Computed values

* interstitial oxygen in amorphous indium gallium zinc oxide (In:Ga:Zn = 4:1:1), at a site where it rests at charge 0 as a peroxide ion, with O bonded to In at 2.22 Å, In at 2.30 Å, In at 2.30 Å, and O bonded to In at 2.16 Å, In at 2.17 Å: HSE06 (relaxed in HSE06) (remark: a learned potential made the glass; not checked against measurements, and a related check on crystals missed; the RPA puts such levels lower in energy; one site in one model; includes a lasting rearrangement of the glass) Ec − ε(0/2-) 0.60 eV
* self-localized holes in the peroxide configuration (q = +2) in an amorphous Ga-Zn-O network with 5 Ga to every 1 Zn, on atoms within a few Å of an O site at the top of the valence band, originally bonded to Ga at 1.83 Å, Ga at 1.84 Å, Zn at 2.01 Å: HISS (remark: a learned potential made the glass; not checked against measurements, and a related check on crystals missed; one site in one model) Ec − ε(2+/0) 3.15 eV, ε(2+/0) − Ev 1.48 eV